Simulation summary

| formula | symmetry | functional | shear modulus [GPa] | Young's modulus [GPa] |
|---|---|---|---|---|
| MgV2O5 | Cmcm | r²SCAN | 41 | 110 |
| In36RuTe17Se18 | #8 | r²SCAN+rVV10 | 15 | 38 |
| Sr6VO8 | Fm-3m | r²SCAN | 60 | 149 |
| CaNiGa4 | #63 | r²SCAN | 47 | 117 |
| I3Br | #2 | r²SCAN+rVV10 | 5 | 12 |
| VBe16Sn7Ge8As32 | P-4 | r²SCAN | 49 | 120 |
| Ta2V3Mn | #194 | r²SCAN | 95 | 251 |
| Ni2TiSi | #62 | r²SCAN | 85 | 222 |
| LiV2N3 | #63 | r²SCAN | 73 | 181 |
| CuNbO3 | #161 | r²SCAN+U | 42 | 115 |
| La27Pt17Sn | #1 | r²SCAN | 12 | 33 |
| Ba2CdSe3 | Pnma | r²SCAN | 21 | 54 |